Simulation summary

1. low-density a-InGaZnO$_4$ (ρ = 4.75 g/cm³), O atom (neighbours In at 2.13 Å (which has 4 O), In at 2.13 Å (5 O), Zn at 2.17 Å (4 O), In at 2.27 Å (5 O); 2.28 Å from the defect) at an O vacancy (charge +2; the missing O was bonded to 3 In and 1 Ga; nearest metals In at 2.4 Å, In at 2.6 Å, Ga at 2.7 Å, In at 3.0 Å and Zn at 3.6 Å): HSE06 on r2SCAN geometries (remark: such values missed their lab check; a learned potential made the glass; the structure isn't a minimum in HSE06; includes a lasting rearrangement of the glass) nuclear quadrupole coupling constant C_Q of ¹⁷O 2.79 MHz, quadrupolar asymmetry 0.73